Simulation summary

H transfer to the surface (SiH2Cl2* → SiHCl2* + H*) on the Si-terminated C54-TiSi2(111) slab with a preadsorbed Si adlayer of 8.8 atoms nm⁻², slab cell with a surface area of 1.36 nm²
functional: rev-vdW-DF2
remark: not checked against measurements
ΔE_rxn (species adsorbed separately): -0.55 eV

H-terminated Si0.5Ge0.5(100)-(2×1) surface with one H per dimer atom, etch step (*Si)GeH3 + H(g) → *Si• + GeH4(g) (H• breaking the last Ge-Si back bond, from the Ge side; once the site has reacted with 2 H2), one Ge at the site coordinated before the step to H at 1.53, 1.53 and 1.54 Å and Si at 2.39 Å, 1.22 nm² simulation cell
functional: RPBE//r2SCAN+rVV10
remark: not checked against measurements; one random arrangement of the alloy
reaction energy at infinite separation of both reactants and products: -1.76 eV
ΔE_rxn (separated reactants → adsorbed products, before desorption): -1.59 eV
desorption energy of the gaseous reaction product: -0.17 eV

reaction Ru(CF3C(O)CC(CF3)O)(hfac)(CO)2* → Ru(hfac)(CO)2* + CF3C(O)CC(CF3)O* on Ru(0001), hfac: hexafluoroacetylacetonate
functional: optB88-vdW//rev-vdW-DF2
remark: this method puts whole depositions too far uphill
ΔE_rxn (species adsorbed separately): -0.56 eV

the reaction Ta(NH3)F4* → Ta(NH3)F3* + F* on N-terminated ε-TaN(10-11)
functional: RPBE//rev-vdW-DF2
remark: this method puts whole depositions too far uphill
ΔE_rxn (species adsorbed separately): -0.48 eV

the reaction cyclo[CCCH2CHCCCHCH]* → cyclo[CCCHCHCCCHCH]* + H* on Al/Ir-terminated IrAl(110)
functional: optB88-vdW//rev-vdW-DF2
remark: not checked against measurements
ΔE_rxn (species adsorbed separately): 0.02 eV

methylated amorphous SiO2 with 2.8 Si-CH3/nm² and 1.4 OH/nm² (model of SiOCH), reaction [C4H12NSi]* + Ru(cymene)(chd) → [C4H12NSi]Ru(cymene)* + chd (Ru(cymene)(chd) = (1,3-cyclohexadiene)(p-cymene)ruthenium) at a full inhibitor layer of bis(dimethylamino)dimethylsilane (bound by SiMe2(NMe2)2 + H* → SiC4H12N* + C2H7N; 0.7 per nm²), in-plane cell area 1.45 nm²
functional: r2SCAN+rVV10
remark: not checked against measurements; one patch of a glass that a learned potential made; the slab may have a lower form
reaction energy including product desorption, relative to the separated reactants: 2.22 eV

the reaction SiH3F* → SiH3* + F* on Mo(111)
functional: r2SCAN+rVV10//rev-vdW-DF2
remark: not checked against measurements
ΔE_rxn (species adsorbed separately): -1.65 eV

the reaction CH2OH* → HCHO* + H* on Rh(111)
functional: RPBE//rev-vdW-DF2
remark: not checked against measurements
ΔE_rxn (species adsorbed separately): -0.09 eV

breakdown of IrCl(CO) already adsorbed on iridium (111) into IrCl* and CO*
functional: RPBE//rev-vdW-DF2
remark: this method puts whole depositions too far uphill
ΔE_rxn (species adsorbed separately): -0.58 eV

reaction Al(acac)(CH3)* → Al(acac)* + CH3* on Co(0001), acac: acetylacetonate
functional: r2SCAN+rVV10//rev-vdW-DF2
remark: this method puts whole depositions too far uphill
ΔE_rxn (species adsorbed separately): -0.12 eV

elementary step N(CH3)3* → CH3N(CH2)CH3* + H* at the Al/Co-terminated (110) surface of CoAl
functional: rev-vdW-DF2
remark: not checked against measurements
ΔE_rxn (species adsorbed separately): -0.44 eV

noncrystalline TiO2 having OH at an areal density of 4.1 per nm², plus the surface species produced by Ru(dmbd)(CO)3 → Ru(dmbd)(CO)2* + CO, reaction Ru(dmbd)(CO)2* + H2 → RuH(CO)2(dmbd·H)* (and then RuC8H12O2 leaves to the gas), in-plane cell area 1.46 nm²
functional: optB88-vdW//r2SCAN+rVV10
remark: not checked against measurements; one patch of a glass that a learned potential made
ΔE, separated reactants → adsorbed products: -0.39 eV
reaction energy including product desorption, relative to the separated reactants: 0.65 eV
reaction energy for desorption of the gaseous product: 1.04 eV

elementary step N(CH3)2* → CH3NCH2* + H* at the Ni/Si-terminated (111) surface of NiSi
functional: rev-vdW-DF2
remark: not checked against measurements
ΔE_rxn (species adsorbed separately): -0.59 eV

the reaction star-C4* → CCC* + C* on Si-terminated NiSi2(111), star-C4: three bare carbon atoms around a fourth
functional: RPBE//rev-vdW-DF2
remark: not checked against measurements; the surface itself rearranges
ΔE_rxn (species adsorbed separately): -0.98 eV

HfAl2O5 with an amorphous structure, reaction Hf-O + H2O → Hf-OH + H-O of one molecule with one Hf-O bond, at one 3.89 Å bond picked for a low transition state and for a low product, with the attacked Hf bonded to 6 O, and the leaving O to 1 Al and 2 Hf at angles of 64°, 67° and 134° to the bond
functional: PBE0-D3(BJ) on r2SCAN+rVV10 geometries
remark: the same calculation in r2SCAN+rVV10 missed its lab check on reaction energies; a learned potential made the glass; other bonds change too; the search is unsure in glasses with a metal; the molecule falls apart with next to no barrier; the attacked bond doesn't fully break; counted from a lower form of the glass
E(product) − E(empty glass) − E(free molecule): -1.35 eV

amorphous Si2N2O, reaction Si-N + HF → Si-F + H-N of one molecule with one Si-N bond, mean over 3 typical bonds
functional: rev-vdW-DF2 on r2SCAN+rVV10 geometries
remark: the same calculation in r2SCAN+rVV10 missed its lab check on reaction energies; a learned potential made the glass; many such bonds gave no path; at some sites the attacked bond doesn't fully break
E(product) − E(empty glass) − E(free molecule): 0.40 eV